r2SCAN+rVV10 run on SrAu2Te2 [P-3m1] finished: Vzz at the Au nucleus = 33.1 ×10²¹ V/m², asymmetry parameter η of the Au EFG tensor = 0.00
DFT-r2SCAN run on rhombohedral Mg4Rh3Au [R-3m, no. 166] finished: Vzz at the Au nucleus = 3.23 ×10²¹ V/m², asymmetry parameter η of the Au EFG tensor = 0.00, Au quadrupolar coupling magnitude = 42.7 MHz, position of the highest-frequency peak in the gold NQR spectrum = 21.3 MHz